Calculated properties

- AlGa2N3 (P-3m1), (10-10) surface, 7.7 Å film: DFT-PBE γ_surf 2.70 J/m²
- SnHgSeTe (R3m): PBEsol+D3 (remark: doubtful) density of states within about 0.2 eV of the Fermi energy 0.176 states/eV per atom